Formula	Symmetry	Method	Result
Hf3S3Se2Te	P3m1	r²SCAN+rVV10	density ρ 6.880 g/cm³; mean distance to the closest neighbouring atom 2.621 angstrom; a-axis length 3.718 angstrom; c-axis lattice parameter 18.49 angstrom; average distance from the Hf site to its 6 nearest neighbors 2.641 angstrom
Ga$_{3}$BNSb$_{3}$	Cm	LDA	formation energy 0.1 eV atom⁻¹